1. Ca2SbF (Pmmn): DFT-PBEsol formation energy -2.07 eV/atom
2. Zr4C3N (Pm-3m): DFT-PBEsol density of states within about 0.2 eV of the Fermi level 0.206 states/eV per atom